We ran r2SCAN+rVV10 on ScGeTe4 (Cmc2_1) and found that its calculated monolayer band gap is 0.00 eV.
We ran DFT-HSE06 on PdSO3 (palladium(II) sulfite) (P2_1/m) and found that its calculated monolayer band gap is 3.23 eV.
We ran DFT-HSE06 on GeF4 (germanium(IV) fluoride) (I4/mmm) and found that its calculated monolayer band gap is 7.27 eV.
When Al2P2Se6 (R3) is calculated with DFT-HSE06, the calculated monolayer band gap is 1.34 eV.